Calculated properties

- pristine W(110), reaction Hf(NEtMe)4 → C12H31HfN4* + H* (by C-H scission; Hf(NEtMe)4 = tetrakis(ethylmethylamido)hafnium) at a full inhibitor layer of acetylacetone (enol) (bound by Hacac → C5H7O2* + ½ H2; 2.7 per nm²), 1.48 nm² cell: r²SCAN+rVV10 (remark: not checked against measurements) ETS relative to the separated reactants 1.18 eV, transition-state energy relative to the adsorbed state 2.08 eV, inhibitor-induced shift in transition-state energy (inhibited minus uninhibited surface, each at its best site) 4.59 eV
- amorphous indium gallium zinc oxide with an atomic ratio of In:Ga:Zn = 5:1:6, Zn atom (bonded to 5 O; 3.88 Å from the defect) at interstitial H (charge -1; as H on metal; nearest metals Zn at 1.7 Å, Zn at 1.7 Å, Zn at 1.8 Å, In at 2.9 Å and Zn at 3.3 Å): LAK on r²SCAN geometries (remark: such values missed their lab check; a learned potential made the glass; usually not the lowest form at this charge; includes a lasting rearrangement of the glass) ⁶⁷Zn quadrupolar coupling constant C_Q 22.8 MHz
- silicon oxycarbide (amorphous, 9 at% C, 0 at% H, model formula Si₄₂C₁₀O₆₄), one HCl molecule, at one cell's lowest site, centred 3.26 Å from the nearest atom of the undisturbed glass, closest contact H to O 2.03 Å: PBE0-D3(BJ) on r²SCAN+rVV10 geometries (remark: not checked against measurements; the glass is a bond-switching model; for the intact gas, which may also react with the glass) incorporation energy relative to the isolated gas species (negative if bound) -0.48 eV
- gas-phase protolysis Rh(cod)Cp + HI → Rh(cod)I + CpH, cod: 1,5-cyclooctadiene: PBE0-D3(BJ)//ωB97X-D3(BJ) (remark: the same calculation in ωB97M-V missed its lab check on transition metals' reaction enthalpies) heat of reaction ΔH at 298 K 46.1 kJ mol⁻¹
- β-Si₃N₄(0001) surface with OH and NH densities of 6.0 and 6.0 nm⁻², respectively, (ethylcyclopentadienyl)(pyrrolyl)ruthenium adsorbed, 1.50 nm² cell: optB88-vdW//r²SCAN+rVV10 (remark: not checked against measurements; the slab has a lower form) adsorption energy for molecular (undissociated) adsorption, negative if favorable -1.21 eV
- polar orthorhombic (Pca21) ZrO₂ with Sr on 3.12% of the cation sites and compensating vacancies on 1.56% of the O sites, (001) film at +2% biaxial strain, one quasi-random Zr31SrO63 cell, single domain, axis 1 the long one and 3 along the polarization as counted from fluorite: r2SCAN (remark: not checked against measurements) stiffness matrix element C44 75 GPa, stiffness matrix element C55 50 GPa, stiffness matrix element C66 84 GPa
- SiH2(NEt2)2 adsorbed on bare MgO(100), coverage 0.57 per nm², intact: RPBE-D3//r²SCAN+rVV10 (remark: not checked against measurements) ΔE_ads (negative means binding) -2.04 eV
- RhAl (CsCl prototype), Σ3 (112)[11̄0] symmetric tilt grain boundary, Ru on Rh site, one solute atom per 0.87 nm²: PBEsol (remark: not checked against measurements) minimum segregation energy over all sites, relative to a substitutional site in bulk RhAl (negative if bound) 0.16 eV